First-principles data

Compound  Space group  System  Method  Remark  Ballistic conductance [G₀]  Ballistic conductance per cross-sectional area [×10¹⁵ S/m²]  Ratio to the bulk's ballistic conductance per area  Ratio to the bulk's conductivity (at the same constant relaxation time)
copper dialuminide (CuAl2)  I4/mcm  isolated [100] wire in vacuum, 1 nm in diameter,, 33 atoms per repeat, as Al22Cu11, 300 K, current along the wire  PBEsol on rescaled r²SCAN geometries  not checked against measurements; partly reconstructed from the ideal cut  4.23  0.412  0.432  0.226